DFT results

A (112̄0)-oriented surface of potassium manganese vanadium fluoride KMnVF₆ (space group P312, no. 149) (5.5 Å thick layer) was studied in WC, where its E_vac − E_CBM equals 2.95 eV.
intermetallic Fe₃Co₃Pt₂ (space group Fmmm, no. 69) was studied in MACE-MPA-0 (machine-learned potential), where its formation energy equals -0.10 eV/atom.
Within hybrid DFT (HSE06), Cl substituting for Te (site 2 of 4) in Hg2ZnSTe2 (space group Cm) (1 in 12) (remark: doubtful: it includes the strain energy of another functional's geometry) is found to have an energy of substitution of -0.45 eV.
Within hybrid DFT (HSE06), intermetallic CaAu₂AgZn₂ (space group P3̄m1, no. 164) (remark: doubtful: it includes the strain energy of another functional's geometry) is found to have a formation energy of -0.40 eV/atom.
Within DFT-PBEsol, a (101) film of CuGa2Te4 (about 10 Å thick (on the ordered crystal's own axes)) is found to have a lattice parameter a of 5.684 angstrom, a b of 13.45 angstrom, a mean NN distance of 2.555 angstrom and an out-of-plane distance between the outermost atoms of 9.179 angstrom.
Within DFT (LDA), HfTe2 (space group C2/m) is found to have a computed E_gap of 0.00 eV.
Within optB88-vdW, a (110)-oriented surface of scandium titanium nitride Sc₄TiN₅ (space group I4/mmm, no. 139) (6.6 Å thick layer) is found to have a density of states N(E) averaged over approximately EF ± 0.2 eV of 0.177 states/eV per atom.
Within DFT-PBEsol, the neutral point defect V_Ti (8-fold site) in titanium phosphide Ti₅P₃ (space group P6₃/mcm, no. 193) (32-atom host supercell, P-rich regime) is found to have a formation enthalpy of -0.15 eV.